DFT results

According to r2SCAN ΔSCF, an O atom (of a hydroxyl; neighbours In at 2.12 Å (which has 6 O), In at 2.25 Å (5 O), In at 2.61 Å (6 O); H at 0.978 Å; 0.98 Å from the defect) at an O vacancy holding two H (charge +2; as one H on metal and a hydroxyl; the missing O was bonded to 1 In and 2 Ga; nearest metals Ga at 1.9 Å, Ga at 2.2 Å, In at 2.8 Å, In at 3.4 Å and In at 3.5 Å) in amorphous phase of In-Ga-Zn-O with 3:1:1 cation stoichiometry (remark: a learned potential made the glass; without the cell's charged background, about 0.2 eV higher per unit of positive charge) has a core-level O 1s binding-energy shift (relative to its element's mean in the defect-free film) of 1.26 eV.
According to r2SCAN ΔSCF, an O atom (neighbours Ga at 1.83 Å (which has 4 O), Ga at 1.94 Å (5 O), Ga at 1.95 Å (4 O); 2.88 Å from the defect) at interstitial H (charge -1; as H on metal; nearest metals Ga at 1.6 Å, Zn at 2.5 Å, Zn at 3.0 Å, Zn at 3.1 Å and Zn at 3.2 Å) in a-Ga-Zn-O (cation ratio Ga:Zn = 2:1) (remark: not checked against measurements; a learned potential made the glass; usually not the lowest form at this charge; without the cell's charged background, about 0.2 eV higher per unit of positive charge) has a core-level O 1s binding-energy shift (relative to its element's mean in the defect-free film) of -0.48 eV.